Simulation summary

1. Y2S3 (yttrium sulfide) (space group Fddd): r2SCAN+rVV10 magnetization M 0.00 Bohr magnetons per atom
2. Cs2K3Li3BaCaNi2As4S4 (space group P-1): r2SCANh magnetization M 0.00 Bohr magnetons per atom
3. CdBe3Te4 (cadmium beryllium telluride) (space group Pmn2_1): r2SCAN+rVV10 magnetization M 0.00 Bohr magnetons per atom
4. Co-Ir-Zn compound Co8Ir15Zn9 (space group P-6m2): r2SCAN magnetization M 0.00 Bohr magnetons per atom
5. ordered In0.5Ga0.5P (space group P-42c): r2SCAN magnetization M 0.00 Bohr magnetons per atom
6. Mo4SiSe8 (space group F-43m): r2SCAN+rVV10 magnetization M 0.00 Bohr magnetons per atom
7. K7CuSi8 (potassium copper silicide) (space group Pa-3): r2SCAN magnetization M 0.00 Bohr magnetons per atom
8. NaLiMgSiTe4 (space group P2_1/m): HSE06 magnetization M 0.00 Bohr magnetons per atom
9. NaAc3GeTe3 (space group I4132): r2SCAN+rVV10 magnetization M 0.00 Bohr magnetons per atom
10. Y10HfN12 (yttrium hafnium nitride) (space group I4/mmm): r2SCAN (remark: the magnetic order is undecided) magnetization M 0.02 Bohr magnetons per atom
11. AcWN3 (actinium tungsten nitride) (space group R3c): HSE06 magnetization M 0.00 Bohr magnetons per atom
12. La2Cd2PdO7 (lanthanum cadmium palladium oxide) (space group C2): r2SCAN magnetization M 0.00 Bohr magnetons per atom
13. CaTe2 (calcium telluride) (space group Pnnm): r2SCAN+rVV10 magnetization M 0.00 Bohr magnetons per atom
14. SrCu2(BO3)2 (SCBO) (space group I-42m): r2SCAN magnetization M 0.00 Bohr magnetons per atom
15. Ta2Au2Al2C (tantalum gold aluminum carbide) (space group P-3m1): r2SCAN magnetization M 0.00 Bohr magnetons per atom
16. Sc-Pd-Cd compound ScPd4Cd3 (space group I4/mmm): r2SCAN magnetization M 0.00 Bohr magnetons per atom